Calculated properties

When strontium copper tin selenide (SrCu₂SnSe₄) (I4̄) is calculated with r2SCAN, the density is 4.98 g/cm^3, the energy above the convex hull of competing phases is 153 meV per atom and the E_coh is 3.58 eV per atom.